reaction Ta(NH2)Cp(CO)3* → Ta(NH2)Cp(CO)2* + CO* on N-terminated ε-TaN(10-11) / rev-vdW-DF2 (remark: this method puts whole depositions too far uphill) / reaction energy relative to isolated adsorbed species, without coadsorbate interactions: -1.31 eV
ordered In$_{0.25}$Al$_{0.75}$As [P$\bar{4}$3m, #215], interstitial C atom ($\mathrm{C_{i}}$), an ordered alloy / DD-RSH-CAM / minimum C–Al interatomic distance in charge state +1: 1.88 Å / minimum C–As interatomic distance in charge state 0: 1.92 Å / minimum C–Al interatomic distance in charge state -1: 1.91 Å / minimum C–Al interatomic distance in charge state -2: 1.92 Å
w-ZnO with 12.5% Y and 6.25% compensating vacancies on the cation sublattice, stress-free, one quasi-random Zn39Y6O48 cell, single domain / hybrid DFT (HSE06) (remark: not checked against measurements) / e33 piezoelectric coefficient: 1.40 C/m² / e31 piezoelectric coefficient: -0.26 C/m² / e15 piezoelectric coefficient: -0.34 C/m² / piezoelectric stress constant e$_{31}$,f of a clamped thin film: -0.88 C/m²
ordered Hf$_{0.5}$Zr$_{0.5}$O$_2$ [Pc, #7], defect pair of an interstitial H atom and La incorporated on the Hf sublattice ($\mathrm{H_{i}}$–$\mathrm{La_{Hf}}$), polar orthorhombic phase, Hf and Zr in alternate (001) planes, charge -2, atom: Hf with 7 O at 2.10 to 2.30 Å and 1 H at 2.15 Å, 2.2 Å from the defect / PBEsol ΔSCF on r²SCAN geometries (remark: such values missed their lab check, which had only other elements; the frozen core may make Hf's shifts 10 to 20% too large) / change in hafnium 4f binding energy from its perfect-crystal value: -0.29 eV
ZnS(110) (B3 structure) with a partially dissociated H$_2$S layer (1:1 with surface Zn, one-third present as SH + H), band of the bend of SH bonded to three Zn (the higher in wavenumber of 2 such; one mode per cell) at the reacting site after the step S-H* + HfCl4 → S-HfCl3* + HCl, 1.2 nm² cell / DFT (PBEsol) (remark: not checked against measurements; the product may have lower forms; rough, from few k-points) / IR intensity per cell summed over both in-plane directions: 34 km/mol
interstitial N$_2$ molecule in a-InGaZnO of composition In:Ga:Zn = 1:2:1, mean over sites beside voids / HSE06 + transition-state theory with r²SCAN prefactors (remark: a learned potential made the glass; not checked against measurements; a lower hop is often missed; one hop doesn't show how mobile it is) / decimal logarithm of the lowest-barrier N$_2$ hopping rate per second at 100 °C, charge 0: -16.4 / decimal logarithm of the lowest-barrier N$_2$ hopping rate per second at 250 °C, charge 0: -8.1 / decimal logarithm of the lowest-barrier N$_2$ hopping rate per second at 400 °C, charge 0: -3.6
beta-Ga$_2$O$_3$ [C2/m, #12], defect pair of Fe incorporated on the Ga sublattice and Cl incorporated on the O sublattice ($\mathrm{Fe_{Ga}}$–$\mathrm{Cl_{O}}$), in its lowest form at each charge / hybrid DFT (HSE06) (remark: the supercell may bias an open shell's anisotropy; not checked against measurements) / defect level E(+1/0) − E$_v$, hydrostatic strain with ΔV/V₀ = -1.5%: 3.040 eV / defect level E(+1/0) − E$_v$, hydrostatic strain with ΔV/V₀ = +1.5%: 2.959 eV / CTL (+1/0) referenced to the valence band edge, -2% in-plane biaxial strain on (001): 3.100 eV / CTL (+1/0) referenced to the valence band edge, +2% in-plane biaxial strain on (001): 2.791 eV / (+1/0) charge transition level above the VBM at -1% strain under uniaxial stress along [100]: 3.013 eV / (+1/0) charge transition level above the VBM at +1% strain under uniaxial stress along [100]: 2.983 eV
Me-amd formation from HMe-amd* with H left on the surface (HMe-amd* → Me-amd* + H*) on Co/Si-terminated CoSi$_2$(110), HMe-amd: N,N'-dimethylacetamidine, Me-amd: N,N'-dimethylacetamidinate / harmonic transition-state theory on RPBE//rev-vdW-DF2 / 200 °C forward rate constant, log10(k/s⁻¹): 8.3 / 300 °C forward rate constant, log10(k/s⁻¹): 9.2 / 400 °C forward rate constant, log10(k/s⁻¹): 9.9 / log10 k$_b$ (s⁻¹ per site, unit coverages) at 300 °C: 4.7 / log10 of the reactive sticking probability at 300 °C: -6.7
reaction Ru(CH2CHCHCH2)(PhEt)* → Ru(cyclo[C(CH2CH2)CHCHCHCHCH])(CH2CHCHCH2)* + H* on Ru(10-15) precovered with 5.9 CO per nm², 1.69 nm² cell, PhEt: ethylbenzene / harmonic transition-state theory on RPBE//rev-vdW-DF2 (remark: any barrier to entering the layer is left out; may be too fast, as any rise to the separated fragments isn't counted) / log10(reaction probability per collision from the gas) at 300 °C, site blocking by the layer ignored: -20.1
amorphous InZnO_x (In/Zn = 5/1), In atom (bonded to 5 O at 2.10 to 2.21 Å), defect-free, quenched sample 3 / DFT (r2SCAN) (remark: such values missed their lab check, which had only other elements; a learned potential made the glass) / ¹¹⁵In quadrupolar coupling constant C_Q: 161 MHz / η (EFG): 0.62
amorphous InZnO_x (In/Zn = 1/5), Zn atom (neighbours O at 1.98, 2.02, 2.04 and 2.25 Å; H at 1.85 Å; nearest metal In at 3.09 Å; 1.85 Å from the defect) at an O vacancy holding one H (charge -1; as H on metal; the missing O was bonded to 2 In and 1 Zn; nearest metals In at 1.7 Å, Zn at 1.8 Å, In at 2.6 Å, Zn at 2.8 Å and In at 3.0 Å) / DFT (r2SCAN) (remark: not checked against measurements; a learned potential made the glass; it may ionize in a larger cell; metals trap two of the electrons, and in HSE06 such forms are almost never as stable as charge +1; without the cell's charged background, about 0.2 eV higher per unit of positive charge; with the core hole its sign may differ) / Zn 1s binding energy shift in the initial-state approximation, relative to the Zn mean in the pristine film: -0.08 eV / initial-state ΔBE(Zn 1s) vs. the same atom without the defect: 0.05 eV
alpha-MoTe$_2$, interstitial O atom ($\mathrm{O_{i}}$), with the pure elements as reservoirs / r²SCAN+rVV10 with HSE06 band edges (remark: a lower state may be missing; not checked against measurements) / formation energy with the Fermi level at midgap: -0.71 eV / favoured charge state with the Fermi energy at the middle of the band gap: 0.00 e
amorphous InGaZnO_x (In/Ga/Zn molar ratio 1/3/2), O atom (bonded to 1 In, 2 Ga and 1 Zn; 2.70 Å from the defect) at interstitial H (charge -1; as a hydroxyl; nearest metals Zn at 2.4 Å, Ga at 2.4 Å, In at 2.7 Å, Zn at 2.8 Å and Zn at 2.8 Å) / HSE06 on r²SCAN geometries (remark: such values missed their lab check; a learned potential made the glass; metals trap two of the electrons, and in HSE06 such forms are almost never as stable as charge +1; the sign means little, as η is near 1) / ¹⁷O quadrupolar coupling constant C_Q: 2.67 MHz
a-InGaZnO$_4$ (6.9 OH/nm²), band of the bend of OH bonded to Ga and In (mixed with the scissor of SiH2 bonded to two O; the 2nd highest in wavenumber of 5 such; one mode per cell) at the reacting site after the step O-SiH2(NEt2)* + H2O → O-SiH2(OH)* + HNEt2 (earlier: SiH2(NEt2)2 binds at O-H and loses NEt2 as HNEt2), 1.2 nm² cell / r²SCAN+rVV10 (remark: such values missed their lab check in r2SCAN+rVV10; one small patch, and a learned potential made the glass; the product may have lower forms) / harmonic vibrational wavenumber ν̃: 967 cm^-1 / harmonic wavenumber ν̃ of the deuterated analogue (D instead of H): 718 cm^-1
gas-phase abstraction step Co(TMEDA)Cl$_2$ + Cl → Co(CH$_3$N(CH$_3$)CH$_2$CHN(CH$_3$)CH$_3$)Cl$_2$ + HCl, tmeda: tetramethylethylenediamine / ωB97X-D3(BJ) / newly formed Cl–H bond distance in product 2: 1.28 Å / Cl–H Mayer bond order in the second product (new bond): 0.99 / Hirshfeld charge at the Cl center of the second product: -0.13 e
MFM capacitor at V = 0 (film: Pca21 Hf$_{0.5}$Zr$_{0.5}$O$_2$ (001), both electrodes: TaN (111) with Ta termination), 8 cation planes thick, ordered alloy, rock-salt TaN strained to fit the film, abrupt single-domain model, polarization counted from cubic fluorite, with 1 O removed for each outermost cation at its top interface, polarized away from the top interface, at the interface that the polarization points away from / r²SCAN+rVV10 (remark: not checked against measurements) / area-normalised count of contacts from film zirconium to electrode tantalum: 13.9 per nm² / length of the shortest contact between zirconium in the film and tantalum in the electrode: 2.96 Å / mean interfacial bond length between film Zr and electrode Ta: 3.35 Å / area-normalised count of contacts from film hafnium to electrode tantalum: 13.9 per nm² / length of the shortest contact between hafnium in the film and tantalum in the electrode: 2.98 Å / mean interfacial bond length between film Hf and electrode Ta: 3.38 Å